DFT results

ZrNi₂Ga, (110)-cut slab, about 8 Å thick, with In for the outermost Ga / WC / N(E) within ~0.2 eV of E_F: 0.659 states/eV per atom